With HISS, we obtain for hydrogen interstitial (H_i) in a-Al-Sn-Zn-O with Al:Sn:Zn = 1:2:4 (remark: a learned potential made the glass; not checked against measurements; leaves out levels buried in the valence band; some of its traps are shallow in r2SCAN, and may ionise in a larger cell) a site-to-site standard deviation of the filled KS defect state, q = -1, hydroxyl plus two trapped electrons of 0.58 eV.
With r²SCAN, we obtain for an O atom (bonded to 1 In, 1 Ga and 1 Zn; 3.29 Å from the defect) at interstitial H (charge +1; as a hydroxyl; nearest metals Ga at 2.3 Å, In at 2.6 Å, Ga at 2.8 Å, Ga at 2.8 Å and Ga at 2.9 Å) in amorphous In-Ga-Zn oxide (In:Ga:Zn = 1:2:1) (remark: such values missed their lab check; a learned potential made the glass) a NQCC C_Q for ¹⁷O of 5.23 MHz and a η (EFG) of 0.73.
Calculations on [Hg(NO3)(H2O)5]⁺(aq) + NO3⁻(aq) ⇌ [Hg(NO3)2(H2O)4](aq) + H2O (ligand, in any protonation state: nitrate) with LC-ωPBE-D3(BJ)/SMD//B3LYP-D4 with no outer waters (remark: the same calculation in ωB97M-V/SMD missed its lab check; the method's mean absolute error on like measurements is 10.4 log units) yield a log K for binding at 25 °C of 0.0.
With r²SCAN-D4/SMD//B3LYP-D4, we obtain for HF-induced splitting of Si(OH)2F-OSiH3 (SiO2 model cluster) at its Si–O bond under aqueous conditions (1 M etchant, 6 more waters treated explicitly, associative channel) (remark: this method missed its lab check) a free energy of activation ΔG_act (25 °C, max. rise from reactants or any prior minimum) of 32.4 kJ mol⁻¹ and a log₁₀(k_TST/s⁻¹) per bond (25 °C, [etchant] = 1 M) of 7.1.
Calculations on the reaction Rh(C2H4)2Cp(g) + 5 NH3(g) → Rh(s) + 2 C2H4(g) + 5 HCN(g) + 15/2 H2(g) with RPBE//rev-vdW-DF2 (remark: this method missed its lab check, putting depositions too far uphill) yield a reaction energy from total electronic energies of 9.50 eV, a free energy of reaction, ΔGr, at 200 °C and a partial pressure of 1 bar for each gas of 2.06 eV, a free energy of reaction, ΔGr, at 300 °C and a partial pressure of 1 bar for each gas of 0.89 eV and a free energy of reaction, ΔGr, at 400 °C and a partial pressure of 1 bar for each gas of -0.29 eV.
With transition-state theory with Eckart tunneling on PBE0-D3(BJ)//ωB97X-D3(BJ), we obtain for O + Al(C2H5)3 → OH + Al(CH3CH)(C2H5)2 (abstraction, gas phase) (remark: in ωB97M-V at 300 °C it's limited by collisions, so only an upper bound; overstated, as the saddle lies below the reactants; the pair may be trapped as a complex) a log10 k at 100 °C (high-pressure limit, k in cm³ molecule⁻¹ s⁻¹) of -9.2, a log10 k at 200 °C (high-pressure limit, k in cm³ molecule⁻¹ s⁻¹) of -9.2, a log10 k at 300 °C (high-pressure limit, k in cm³ molecule⁻¹ s⁻¹) of -9.1 and a log10 k at 400 °C (high-pressure limit, k in cm³ molecule⁻¹ s⁻¹) of -9.1.
Calculations on an O atom (bonded to 3 In and 1 Zn; 2.86 Å from the defect) at an O vacancy holding two H (charge 0; as two H on metals; the missing O was bonded to 2 In and 2 Zn; nearest metals In at 2.2 Å, In at 2.2 Å, Zn at 2.4 Å, Zn at 3.1 Å and Zn at 3.1 Å) in amorphous In-Ga-Zn-O (In:Ga:Zn = 2:1:3) with LAK on r²SCAN geometries (remark: such values missed their lab check; a learned potential made the glass) yield a NQCC C_Q for ¹⁷O of 1.62 MHz.
With transition-state theory on HSE06-D3(BJ)//r²SCAN+rVV10, we obtain for the reaction O-H* + Sb(NMe2)3 → O-Sb(NMe2)2* + HNMe2 (first ligand exchange) on hydroxylated α-Al2O3(0001) with 15.3 bridging OH/nm² (1.37 nm² supercell) (remark: r2SCAN+rVV10 missed its lab check on barriers) a log10(k/s⁻¹) from the adsorbed state at 100 °C of 2.0, a log10(k/s⁻¹) from the adsorbed state at 200 °C of 4.0, a log10(k/s⁻¹) from the adsorbed state at 300 °C of 5.3 and a log10(k/s⁻¹) from the adsorbed state at 400 °C of 6.2.
Calculations on Si-substituted GaAlAs2 (P-4m2, 1.56% of As atoms replaced, dopant density 3.4×10²⁰ cm⁻³) (atomically ordered alloy, neutral dopants on a regular lattice, r2SCAN cell of the dopant-free crystal, SOC off) with LAK on r²SCAN geometries (remark: not checked against measurements) yield a ΔE on doping of the lowest split VBM level of -0.318 eV, a spectral weight in the lowest-energy level arising from valence band edge splitting of 11 %, an energy shift upon doping of the second-lowest component of the split valence band maximum of 0.089 eV and a second-lowest-sublevel spectral weight of the split valence band edge Ev of 88 %.
Calculations on an H atom (of a hydroxyl; nearest O at 0.983 and 1.95 Å; its O has Ga at 1.84 Å (which has 4 O), Zn at 2.02 Å (5 O)) at interstitial H (charge +1; as a hydroxyl; nearest metals Ga at 2.4 Å, Zn at 2.5 Å, In at 2.9 Å, Zn at 3.0 Å and Ga at 3.3 Å) in amorphous InGaZnO4 (cooled at 3 K/ps) with r²SCAN (remark: such values missed their lab check, which had only other elements; a learned potential made the glass) yield a ²H quadrupole coupling constant C_Q of 0.238 MHz and a η (EFG) of 0.10.
With rev-vdW-DF2, we obtain for an ordered monolayer of the phosphonic acid C10H6F17O3P (R-PO(OH)2 → RPO3H* + ½ H2, R = 1H,1H,2H,2H-perfluorodecyl) on bare Cu(111) (2.6 molecules per nm², 1 per cell) (remark: this kind of calculation missed its lab check; such tilts were far too large) a θ_tilt of the chains (vs surface normal) of 40 degrees.
With DD-r²SCAN + one-dimensional multiphonon theory with HSE06 coupling, we obtain for the H–vacancy complex (H_{i}–V_{C}) in diamond (carbon) (μ_tot(q = -1) = 2 μB, μ_tot(q = -2) = 1 μB) (remark: from an extrapolated curve; other routes probably dominate; such values missed their lab check badly, and real capture can be far faster) an electron capture cross-section σn at room temperature via direct multiphonon emission, defect charge q = -1 before capture of 1.1e-23 cm².
Calculations on an O atom (neighbours Zn at 1.93 Å (which has 4 O), Zn at 2.07 Å (3 O), In at 2.16 Å (6 O), In at 2.41 Å (6 O); 3.54 Å from the defect) at an O vacancy (charge 0; the missing O was bonded to 1 In and 2 Zn; nearest metals Zn at 1.7 Å, In at 1.8 Å, Zn at 2.4 Å, In at 3.5 Å and In at 3.5 Å) in amorphous In-Zn-O with In:Zn = 2:1 with r²SCAN (remark: not checked against measurements; a learned potential made the glass; includes a lasting rearrangement of the glass; with the core hole its sign may differ) yield an initial-state O 1s core-level binding energy shift relative to the O average in the defect-free film of 0.18 eV and an initial-state ΔBE(O 1s) vs. the same atom without the defect of 0.57 eV.
Calculations on interstitial Na diffusion in iridium oxide (space group P4_2/mnm, No. 136) with PBEsol on r²SCAN geometries (remark: not checked against measurements) yield an Em along [001] of 0.22 eV, an Em (3D), upper bound of 3.19 eV and a formation energy of the highest transition state for Na migration, referenced to bulk Na of 1.75 eV.
Calculations on Al-site Mn (MnAl) in YAl3N4 (space group Cm, No. 8) (ordered-alloy cell, site 2a, N coordination number 4, mean distance to these N atoms 1.95 Å, with elemental reference states as the atomic chemical potentials) with r²SCAN with HSE06 band edges (remark: not checked against measurements) yield a defect formation energy with EF halfway between the VBM and CBM of 2.32 eV and a preferred defect charge q with the electron chemical potential at mid-gap of 0.00 e.
Calculations on the vacancy–Ca complex (VO–CaHf) in m-hafnium oxide (charge +1, spin 1/2, on the O site with 3 Hf at a mean 2.08 Å, about C1 symmetry, nucleus: O with 2 Hf at 1.98 to 2.06 Å and 1 Ca at 2.25 Å, 2.81 Å from the atom with the most spin) with HSE (remark: this charge is never the stable one) yield a principal component of A(¹⁷O) with the smallest absolute value of -0.03 MHz, a ¹⁷O A-tensor eigenvalue of intermediate magnitude of -0.31 MHz, a ¹⁷O principal hyperfine coupling constant (largest in magnitude) of -18.3 MHz and a core-polarization contribution to the ¹⁷O isotropic hyperfine coupling constant of 4.93 MHz.